Simulation summary

Ti₂BC in Cmcm, #63 by r2SCAN => density of states at the Fermi level 0.36 per eV per atom
Zr₃Ni₂Si₃ in Cmcm, #63 by r2SCAN => density of states at the Fermi level 0.43 per eV per atom
La₂PtCu₄Ge₃ in P4̄m2, #115 by r2SCAN => density of states at the Fermi level 0.40 per eV per atom
Ni₁₄GeSb in P4/mmm, #123 by r2SCAN => density of states at the Fermi level 1.02 per eV per atom
ZnNb6S8 in P-3 by r2SCAN => density of states at the Fermi level 0.35 per eV per atom
LaIrGa4 in Cmcm by r2SCAN => density of states at the Fermi level 0.31 per eV per atom
Ni2Ge in P-1 by r2SCAN => density of states at the Fermi level 0.37 per eV per atom
RhPd₂Pt in P4/mmm, #123 by r2SCAN => density of states at the Fermi level 1.30 per eV per atom